DFT results

We ran r²SCAN+rVV10 on Ba2BiRhN2 (Cmmm) (spin-paired calculation) and found that its bulk modulus is 55 GPa.